CaMg2Bi2 (space group P-3m1)
functional: r2SCAN+rVV10
atomisation energy per atom: 2.89 eV/atom

RbCu2VS4 (space group Ama2)
functional: DFT-r2SCAN
atomisation energy per atom: 4.10 eV/atom

pyrophanite (MnTiO3) (space group R-3)
functional: r2SCAN+rVV10
atomisation energy per atom: 6.26 eV/atom

beta-K2SO4-type dibarium silicate
functional: r2SCAN+rVV10
atomisation energy per atom: 6.28 eV/atom

PtSe2 (space group P-3m1)
functional: DFT-r2SCAN
atomisation energy per atom: 4.03 eV/atom

pyrochlore Sn2Ta2O7
functional: DFT-r2SCAN
atomisation energy per atom: 6.18 eV/atom

trirhenium nonachloride (space group R-3m), based on the r²SCAN-rVV10 crystal structure
functional: diffusion Monte Carlo
atomisation energy per atom: 3.42 eV/atom
measured: cohesive energy 3.65 eV per atom (heats of formation)

γ-caesium lead triiodide (space group Pnma)
functional: r2SCAN+rVV10
atomisation energy per atom: 2.82 eV/atom

PbVO3Cl (space group Pnma)
functional: r2SCAN+rVV10
atomisation energy per atom: 5.12 eV/atom

layered perovskite SRO214 (space group I4/mmm)
functional: DFT-r2SCAN
atomisation energy per atom: 5.39 eV/atom

B2 HfRu (space group Pm-3m)
functional: DFT-r2SCAN
atomisation energy per atom: 7.24 eV/atom

half-Heusler HfNiSn (space group F-43m)
functional: DFT-r2SCAN
atomisation energy per atom: 5.44 eV/atom

L12 ScRh3, based on the r2SCAN crystal structure
functional: RPA
atomisation energy per atom: 5.82 eV/atom

zinc-blende cadmium monosulfide
functional: DFT-r2SCAN
atomisation energy per atom: 2.81 eV/atom
measured: CdS (P63mc): cohesive energy 2.84 eV per atom (heats of formation)

niobium(V) fluoride (space group C2/m), based on the r²SCAN-rVV10 crystal structure
functional: RPA
atomisation energy per atom: 4.84 eV/atom

calcium magnesium disilicate diopside
functional: DFT-r2SCAN
atomisation energy per atom: 6.21 eV/atom

perovskite sodium magnesium trifluoride (space group Pnma)
functional: DFT-r2SCAN
atomisation energy per atom: 4.60 eV/atom

Cu4O3 (space group I41/amd)
functional: DFT-r2SCAN
atomisation energy per atom: 4.09 eV/atom

perovskite lanthanum rhodium oxide
functional: DFT-r2SCAN
atomisation energy per atom: 5.97 eV/atom

orthorhombic germanium(II) sulfide (space group Pnma), based on the r²SCAN-rVV10 crystal structure
functional: diffusion Monte Carlo
atomisation energy per atom: 3.63 eV/atom
measured: cohesive energy 715 kJ/mol, or 3.71 eV per atom (heats of formation)

orthorhombic perovskite lanthanum gallium oxide
functional: DFT-r2SCAN
atomisation energy per atom: 6.02 eV/atom

Cd4P2I3 (space group Pbca)
functional: r2SCAN+rVV10
atomisation energy per atom: 2.31 eV/atom

Cr2GeC MAX phase (space group P63/mmc)
functional: r2SCAN+rVV10
atomisation energy per atom: 4.88 eV/atom

trinickel tetrasulfide (space group Fd-3m), based on the r2SCAN crystal structure
functional: RPA
atomisation energy per atom: 3.78 eV/atom

cubic disodium molybdate
functional: DFT-r2SCAN
atomisation energy per atom: 4.97 eV/atom

rock-salt lithium chloride
functional: DFT-r2SCAN
atomisation energy per atom: 3.50 eV/atom
measured: cohesive energy 3.56 eV per atom (NaCl structure)

hexagonal P4O10 (space group R3c)
functional: DFT-r2SCAN
atomisation energy per atom: 5.05 eV/atom
measured: cohesive energy 4.9512 eV per atom (hexagonal, 0 K)

Na3WO4Cl (space group P4/nmm)
functional: r2SCAN+rVV10
atomisation energy per atom: 5.02 eV/atom

wittichenite BiCu3S3
functional: DFT-r2SCAN
atomisation energy per atom: 3.55 eV/atom

B2 titanium nickelide (space group Pm-3m)
functional: DFT-r2SCAN
atomisation energy per atom: 5.00 eV/atom

L21 Pd2TiIn
functional: r2SCAN+rVV10
atomisation energy per atom: 4.74 eV/atom

beta-lithium aluminide, based on the r2SCAN crystal structure
functional: RPA
atomisation energy per atom: 2.55 eV/atom